optB88-vdW gives In2SnPb in I-42d (remark: doubtful: it includes the strain energy of another functional's geometry) an E_mix (ref. InSn and InPb, both I-4m2) of -3.953 meV per atom.
DFT (PBEsol) gives AgInSn in #38 a mean Fermi velocity ⟨v_F⟩ of 11.09 10⁵ m/s.
LAK predicts that the (100) surface plane of Cd2Hg3SeTe4 in #44 (4.6 Å thick film) has an electron affinity (EA) of 3.57 eV.
DFT (PBEsol) gives Ti2TaNbRu4 in #123 a unit cell dimension a of 4.375 Å and a lattice constant c of 6.196 Å.